Computed values

O-substituted BP (F-43m, 1.56% O occupancy on the P site, 6.7×10²⁰ cm⁻³), neutral dopant in a 3m configuration, repeated periodically, cell clamped at the dopant-free r2SCAN lattice, SO coupling ignored; TASK on r²SCAN geometries (remark: not checked against measurements); dopant-induced shift ΔE of the lowest-lying sublevel of the majority-spin valence-band edge -0.141 eV; spectral weight carried by the lowest level split from the top of the valence band, for majority spin 22 %; doping-induced valence-band-edge shift ΔEv for the second-lowest split component (majority spin) -0.069 eV; spectral weight of the second-lowest-energy component of the split valence band maximum in the majority-spin channel 64 %; energy shift on doping of the third-lowest valence-band-edge state, majority spin 0.343 eV; majority-spin spectral weight of the third-lowest level of the split top of the valence band 10 %